{"formula": "ZnCuLaGe2", "sg": "I-4m2", "xc": "AM05", "V/N [Å³/atom]": 18.3}